YSc4In3N8 [#10], Ca incorporated on the Sc sublattice (CaSc) (site 2 of 2), 1 in every 12 substituted by r2SCAN+SOC -> calculated largest gap near EF 1.596 eV, calculated energy gap between occupied and unoccupied states 0.000 eV
ZnAl2SeTe3 [P1] by HISS -> calculated largest gap near EF 2.765 eV, calculated energy gap between occupied and unoccupied states 2.765 eV